compound  space group  case  theory  remark  result
Cs2KSnOF5  I4mm  -0.8% uniaxial strain along [110]  HSE12  -  calculated lowest direct bandgap 5.227 eV
Ag3ZrF7  R3m  -  DFT-HSE06  -  calculated lowest direct bandgap 3.394 eV; median optical transition energy 11.63 eV
C10H10O4Te2  P-1  at 1.5 GPa  HSE06+D3  -  calculated lowest direct bandgap 3.582 eV; directional harmonic mean hole mass ⟨1/mh*⟩⁻¹ 1.006 m_e
Sn4CdSe2Te3  R3m  -  AM05  doubtful: the gap is so narrow that the bands may be crossed or inverted  calculated lowest direct bandgap 0.312 eV
Cd2InVAs4  I-4  +0.75% biaxial strain in the (001) plane  HSE03  doubtful: the k-points may have missed a band edge, or a crossing of bands  calculated lowest direct bandgap 0.841 eV
NaCuCdS2  P3m1  at 1.5 GPa  DFT-r2SCAN  -  calculated lowest direct bandgap 0.524 eV
AgCNS  C2/c  +3% uniaxial strain along [100], other dimensions held  GW (G0W0 from r²SCAN)  -  calculated lowest direct bandgap 4.201 eV
RbPbGeO3F  P-6m2  on the lattice of CsPbGeO3F  r²SCAN0  -  calculated lowest direct bandgap 5.661 eV
SbCl5  P63/mmc  at 0.5 GPa  rev-vdW-DF2  -  calculated lowest direct bandgap 1.153 eV
BaTeP2O8  C2/m  -  MS0  -  calculated lowest direct bandgap 3.385 eV
GaAlPAs  P3m1  -1.5% biaxial strain in the (0001) plane  PBEsol+D3(BJ)  -  calculated lowest direct bandgap 1.321 eV
titanite-type CaGe2O5  C2/c  at 4 GPa  DFT-r2SCAN  -  calculated lowest direct bandgap 3.642 eV
CsPbI3  Cmcm  +1.6% biaxial strain in the (001) plane, other dimensions held  B3LYP  -  calculated lowest direct bandgap 3.547 eV; median optical transition energy 5.924 eV
C3Cl3N3  C2/c  at 4 GPa  HSE06+D3  -  calculated lowest direct bandgap 5.083 eV; directional harmonic mean hole mass ⟨1/mh*⟩⁻¹ 1.515 m_e
Ag2AuI3Br2  P-1  on the lattice of K2AuI3Br2  GW (G0W0 from r²SCAN)  -  calculated lowest direct bandgap 0.793 eV
SnGeO3  P21/m  -  LC-ωPBE  -  calculated lowest direct bandgap 8.320 eV